Formula	Symmetry	System	Theory	Remark	Static dielectric constant κ
Cu2SiS2Te	#44	at 16 GPa	DFT (r2SCAN)	doubtful	10.7
AcCsOSe	#160	-	DFT (PBEsol)	-	13.0